crystal, space group, case, measured, functional, bulk modulus [GPa]
O2 S3 Se1 Te2 Zn8, "Pmm2, #25", -, -, SevenNet-l3i5 (machine-learned potential), 67
cubic calcium metasilicate perovskite, -, -, "bulk modulus 246 GPa (perovskite, third-order Birch-Murnaghan fit, X-ray diffraction compression)", GAM, 208
Cu1 Ir4 Ni1 W2, "P4/nmm, #129", -, -, MACE-MPA-0 (machine-learned potential), 318
Pb7 S1 Te6, "R-3m, #166", -, -, PET-OMAD-S (machine-learned potential), 43
Al1 Nb1 O6 Pb2, "Fm-3m, #225", on the lattice of Ba2AlNbO6, -, vdW-DF2, 128
P5 Sn4, "C2/m, #12", -, -, DFT-PBEsol, 44
InAlPSb, P3m1, on the lattice of InGaPSb, -, SevenNet-0 (machine-learned potential), 53
Co1 Ni3 Pd2, "P3m1, #156", -, -, MACE-MPA-0 (machine-learned potential), 185
Ba4 Bi1 I1 Te2, "I4/mmm, #139", -, -, DFT-PBEsol, 28
Pd2 Ru3 Sc6, "Immm, #71", -, -, DFT-PBEsol, 125
AuAg2, Immm, -, -, DFT-r2SCAN, 120
Mn7 Pt1, "P-6m2, #187", -, -, SevenNet-0 (machine-learned potential), 302
Ga2Te3, Imm2, -, -, DFT-PBEsol, 28
Pb1 Se8 Sr1 W2, "I-4, #82", -, -, PET-MAD-S 1.6 (machine-learned potential), 33
Hf1 N2 Zn1, "P3m1, #156", -, -, DFT-HSE06, 199
Ca4 Hg1 Pb2, "R-3m, #166", -, -, PET-MAD-S 1.6 (machine-learned potential), 31
Fe3 Pd3 Pt2, "Pmmm, #47", -, -, SevenNet-0 (machine-learned potential), 147
Zn4Pd2GaAl, P-6m2, -, -, PET-OMat-S (machine-learned potential), 102
Cu2 W1 Zn1, "P4/mmm, #123", -, -, DFT-r2SCAN, 184
Lu1 Ru1, "Pm-3m, #221", -, -, DFT-PBEsol, 140
Ce1 In3 Y2, "P4/mmm, #123", -, -, DFT-PBEsol, 59
rock-salt KCl, Fm-3m, -, "bulk modulus 17.5 GPa (rocksalt, 298 K, isothermal, from compiled compressibilities)", WC, 17
Cu9 Ir2 Ni3 Pt1, "Cm, #8", -, -, PET-OMat-S (machine-learned potential), 178
Mo3 Ti1, "Fm-3m, #225", at 5 GPa, -, DFT-HSE06, 263